Q: What does r2SCAN give for lithium at an interstitial site (Li_i) in Fe2P2Rb (No. 139)?
A: The ΔV_rel(Li_i) is 10.5 Å3 and the net cell magnetic moment change ΔM for one added Li atom is 0.00 μ_B.

Q: What does r2SCAN give for lithium at an interstitial site (Li_i) in ordered Cd0.5Zn0.5Te0.75Se0.25 (No. 5)?
A: The ΔV_rel(Li_i) is 20.1 Å3 and the net cell magnetic moment change ΔM for one added Li atom is 0.00 μ_B.

Task: estimate the r2SCAN result for lithium at an interstitial site (Li_i) in alpha-Al2O3 (No. 167).
Answer: ΔV_rel(Li_i) 11.6 Å3 and net cell magnetic moment change ΔM for one added Li atom 0.00 μ_B

Task: estimate the r²SCAN+rVV10 result for lithium at an interstitial site (Li_i) in ordered Mg0.2Hg0.4Cd0.4Te (No. 119).
Answer: ΔV_rel(Li_i) 21.8 Å3 and net cell magnetic moment change ΔM for one added Li atom 0.00 μ_B

Q: What does r²SCAN+rVV10 give for lithium at an interstitial site (Li_i) in ordered Cd0.2Zn0.8Te0.8S0.2 (No. 44)?
A: The ΔV_rel(Li_i) is 18.6 Å3 and the net cell magnetic moment change ΔM for one added Li atom is 0.00 μ_B.

Task: estimate the r2SCAN result for interstitial Li in InGaO2 (R-3m).
Answer: ΔV_rel(Li_i) 12.6 Å3 and net cell magnetic moment change ΔM for one added Li atom 0.00 μ_B

Q: What does r2SCAN give for interstitial Li in Cr5N6 (P63/mcm)?
A: The ΔV_rel(Li_i) is 5.2 Å3 and the net cell magnetic moment change ΔM for one added Li atom is 0.03 μ_B.

Q: What does r²SCAN+U give for lithium at an interstitial site (Li_i) in La18Ni12O41 (No. 8)?
A: The ΔV_rel(Li_i) is 16.0 Å3 and the net cell magnetic moment change ΔM for one added Li atom is 0.00 μ_B.

Task: estimate the r²SCAN+rVV10 result for lithium at an interstitial site (Li_i) in ordered Mg0.2Zn0.8Te (No. 156).
Answer: ΔV_rel(Li_i) 13.4 Å3 and net cell magnetic moment change ΔM for one added Li atom 0.00 μ_B

Task: estimate the r2SCAN result for interstitial Li in CaLu2O4 (Pnma).
Answer: ΔV_rel(Li_i) 1.3 Å3 and net cell magnetic moment change ΔM for one added Li atom 0.00 μ_B